Relaxed structures from a DFT study of the reaction Cl* → Cl(g) (desorption of a radical) at a surface In atom on otherwise clean InP(110)

They can include metastable forms and reference structures, such as a clean host or a free molecule. Learned potentials proposed many of the starting structures, and made any amorphous part.

A slab (ClH12In30P30, net moment 1 μB), relaxed in r2SCAN+rVV10 with the first 24 atoms held:
73
Lattice="12.4857 0 0 0 11.7716 0 0 0 25" pbc="T T F"
H 0 1.01 6
H 4.162 1.01 6
H 8.324 1.01 6
H 0 6.896 6
H 4.162 6.896 6
H 8.324 6.896 6
H 2.081 3.589 6.261
H 6.243 3.589 6.261
H 10.405 3.589 6.261
H 2.081 9.475 6.261
H 6.243 9.475 6.261
H 10.405 9.475 6.261
In 0 0 7.429
In 4.162 0 7.429
In 8.324 0 7.429
P 2.081 4.414 7.429
P 6.243 4.414 7.429
P 10.405 4.414 7.429
In 0 5.886 7.429
In 4.162 5.886 7.429
In 8.324 5.886 7.429
P 2.081 10.3 7.429
P 6.243 10.3 7.429
P 10.405 10.3 7.429
P -0.001 1.392 9.528
P 4.162 1.39 9.532
P 8.325 1.392 9.528
In 2.08 2.869 9.483
In 6.243 2.869 9.483
In 10.405 2.874 9.488
P 0.001 7.283 9.53
P 4.162 7.278 9.527
P 8.322 7.284 9.53
In 2.086 8.757 9.488
In 6.238 8.757 9.488
In 10.405 8.757 9.484
P 2.081 4.321 11.578
P 6.242 4.321 11.578
P 10.405 4.329 11.588
In 0.005 5.811 11.591
In 4.161 5.802 11.593
In 8.319 5.81 11.591
P 2.082 10.192 11.603
P 6.242 10.192 11.603
P 10.405 10.198 11.593
In 0.002 11.685 11.584
In 4.162 11.683 11.591
In 8.322 11.685 11.583
P 0.013 1.437 13.633
P 8.31 1.437 13.633
P 4.162 1.411 13.659
In 10.404 2.895 13.744
P 4.162 7.249 13.656
P 0.006 7.297 13.674
P 8.318 7.297 13.674
In 2.104 2.925 13.76
In 6.219 2.926 13.759
In 2.111 8.753 13.778
In 6.212 8.753 13.777
In 10.404 8.768 13.758
In 4.162 11.297 15.338
In 8.325 11.323 15.294
In 12.484 11.323 15.294
In 0.008 5.407 15.355
In 8.318 5.407 15.354
In 4.161 5.685 15.71
P 2.097 4.202 15.937
P 6.227 4.204 15.935
P 10.406 4.167 15.964
P 2.066 10.08 15.967
P 6.258 10.08 15.967
P 10.404 10.087 15.951
Cl 4.161 7.316 17.462

A slab (ClH12In30P30, net moment 1 μB), relaxed in r2SCAN+rVV10 with the first 24 atoms held:
73
Lattice="12.4857 0 0 0 11.7716 0 0 0 25" pbc="T T F"
H 0 1.01 6
H 4.162 1.01 6
H 8.324 1.01 6
H 0 6.896 6
H 4.162 6.896 6
H 8.324 6.896 6
H 2.081 3.589 6.261
H 6.243 3.589 6.261
H 10.405 3.589 6.261
H 2.081 9.475 6.261
H 6.243 9.475 6.261
H 10.405 9.475 6.261
In 0 0 7.429
In 4.162 0 7.429
In 8.324 0 7.429
P 2.081 4.414 7.429
P 6.243 4.414 7.429
P 10.405 4.414 7.429
In 0 5.886 7.429
In 4.162 5.886 7.429
In 8.324 5.886 7.429
P 2.081 10.3 7.429
P 6.243 10.3 7.429
P 10.405 10.3 7.429
P 0.002 1.394 9.529
P 4.16 1.382 9.54
P 8.325 1.385 9.536
In 2.084 2.866 9.48
In 6.242 2.852 9.461
In 10.405 2.866 9.481
P 0.002 7.275 9.536
P 4.16 7.272 9.536
P 8.322 7.288 9.524
In 2.083 8.751 9.48
In 6.233 8.756 9.486
In 10.411 8.753 9.478
P 6.24 4.325 11.546
P 2.08 4.306 11.591
P 10.406 4.315 11.592
In 0.006 5.797 11.592
In 4.148 5.794 11.598
In 8.329 5.796 11.563
P 2.074 10.182 11.598
P 6.238 10.176 11.615
P 10.414 10.197 11.586
In 0.006 11.687 11.581
In 4.156 11.663 11.591
In 8.32 11.663 11.583
P 0.016 1.419 13.65
In 6.221 2.829 13.631
P 8.332 7.316 13.629
P 4.144 1.376 13.681
P 8.325 1.401 13.658
In 10.41 2.868 13.732
P 4.155 7.237 13.68
P 0.009 7.266 13.69
In 10.432 8.774 13.741
In 2.101 2.913 13.765
In 6.204 8.745 13.789
In 2.098 8.752 13.761
In 8.485 5.469 15.306
In 0.009 11.298 15.306
In 8.318 11.27 15.311
In 0.014 5.38 15.369
In 4.158 11.248 15.355
P 6.191 4.479 15.575
In 3.907 5.754 15.756
P 2.042 4.091 16.016
P 10.423 4.11 15.999
P 2.06 10.033 15.982
P 6.255 10.034 16.001
P 10.413 10.053 15.957
Cl 4.132 7.204 17.623
